DFT results

α-quartz SiO2 (P3221), Mg on Si's site next to a vacancy of O, charge -1, spin 1/2, about C1 symmetry, nucleus: Si with 3 O at 1.61 to 1.62 Å, with the most spin | DD-PBE0 on HSE06 geometries | site spin magnetisation (Voronoi-cell integration) 0.663 electrons
Si, substitutional In atom (InSi), charge 0, spin 1/2, about Cs symmetry, nucleus: Si with 3 Si at 2.33 Å and 1 In at 2.60 Å, with the most spin | PBEsol on HSE06 geometries (remark: the cell is far too small for this state) | site spin magnetisation (Voronoi-cell integration) 0.089 electrons
zincblende Si₀.₅Ge₀.₅, vacancy on the Ge sublattice (VGe), an ordered alloy, charge -3, spin 1/2, about C2v symmetry, nucleus: Ge with 4 Si at 2.41 to 2.56 Å, 2.56 Å from the atom with the most spin, mean of 2 alike | DD-PBE0 on HSE06 geometries (remark: a lower, rearranged state exists; the state is in doubt) | site spin magnetisation (Voronoi-cell integration) 0.072 electrons
sinoite (Si₂N₂O), Ge replacing Si (GeSi), charge -1, spin 1/2, about C1 symmetry, nucleus: Si with 1 O at 1.63 Å and 3 N at 1.69 to 1.74 Å, 3.1 Å from the atom with the most spin | DFT-HSE06 (remark: this charge is never the stable one) | site spin magnetisation (Voronoi-cell integration) 0.008 electrons | site-projected net spin of s character (PAW sphere) 0.001 electrons | PAW-sphere p spin population of the atom 0.003 electrons | Nd↑ − Nd↓ in the atom's PAW sphere 0.002 electrons
β-Si3N4 (P63/m), Mn on Si's site, charge -2, spin 5/2, about Cs symmetry, nucleus: Si with 4 N at 1.65 to 1.76 Å, 3.04 Å from the atom with the most spin, mean of 2 alike | PBEsol on HSE06 geometries | site spin magnetisation (Voronoi-cell integration) 0.020 electrons
baddeleyite-type HfO₂, interstitial H atom neighboring La replacing Hf (Hᵢ–La_Hf), charge +1, spin 1/2, about C1 symmetry, nucleus: La with 7 O at 2.28 to 2.45 Å and 1 H at 2.85 Å, part of the defect, 2.34 Å from the atom with the most spin | DD-PBE0 on HSE06 geometries | site spin magnetisation (Voronoi-cell integration) 0.025 electrons
GaP, phosphorus–gallium divacancy (VP–VGa), charge +2, spin 1, about Cs symmetry, nucleus: P with 3 Ga at 2.35 to 2.36 Å, 3.67 Å from the atom with the most spin, mean of 2 alike | DFT-HSE06 | site spin magnetisation (Voronoi-cell integration) 0.417 electrons | site-projected net spin of s character (PAW sphere) 0.028 electrons | PAW-sphere p spin population of the atom 0.222 electrons
4H-SiC (P6₃mc), F replacing C neighboring B replacing C (FC–BC), 4H polytype, charge +1, spin 1/2, on the quasi-cubic site of C and the quasi-cubic site of C, about C1 symmetry, nucleus: F with 2 Si at 1.84 to 1.86 Å, part of the defect, 2.54 Å from the atom with the most spin | DFT-HSE06 (remark: this charge is never the stable one) | site spin magnetisation (Voronoi-cell integration) 0.115 electrons | site-projected net spin of s character (PAW sphere) 0.015 electrons | PAW-sphere p spin population of the atom 0.021 electrons
InP, O replacing P (OP), charge 0, spin 1/2, about Td symmetry, nucleus: In with 1 O at 2.31 Å and 3 P at 2.58 to 2.59 Å, 2.31 Å from the atom with the most spin, mean of 4 alike | r2SCAN on HSE06 geometries | site spin magnetisation (Voronoi-cell integration) 0.083 electrons
monoclinic ZrO2 (P21/c), Fe on Zr's site, charge -1, spin 5/2, about C1 symmetry, nucleus: Zr with 7 O at 2.03 to 2.31 Å, 3.83 Å from the atom with the most spin | PBEsol on HSE06 geometries | site spin magnetisation (Voronoi-cell integration) 0.016 electrons
hexagonal La₂O₃ (P3̄m1), vacancy on the O sublattice (VO), charge -1, spin 1/2, on the O site with 6 La at a mean 2.73 Å, about C3v symmetry, nucleus: La with 7 O at 2.37 to 2.82 Å, with the most spin, mean of 3 alike | PBEsol on HSE06 geometries (remark: this charge is never the stable one; the defect's images may have set the spin's place) | site spin magnetisation (Voronoi-cell integration) 0.077 electrons
InGaZnO₄ (P2/m), Co replacing Ga (CoGa), Ga and Zn ordered in rows, charge +1, spin 3/2, about Cs symmetry, nucleus: Ga with 5 O at 1.86 to 2.14 Å, 3.32 Å from the atom with the most spin, mean of 2 alike | r2SCAN on HSE06 geometries (remark: the ground state is unsure) | site spin magnetisation (Voronoi-cell integration) 0.005 electrons
alpha-Al2O3 (R-3c), interstitial Fe, charge 0, spin 1, about S6 symmetry, nucleus: Fe with 2 Al at 2.13 Å and 6 O at 2.13 Å, part of the defect and with the most spin | DD-PBE0 on HSE06 geometries | site spin magnetisation (Voronoi-cell integration) 1.978 electrons
Ge, substitutional N atom (NGe), at the measured lattice, charge 0, spin 1/2, about C3v symmetry, nucleus: Ge with 4 Ge at 2.45 to 2.48 Å, 4.21 Å from the atom with the most spin, mean of 3 alike | r2SCAN on HSE06 geometries (remark: probably depends on the cell's size; sensitive to the k-mesh) | site spin magnetisation (Voronoi-cell integration) 0.009 electrons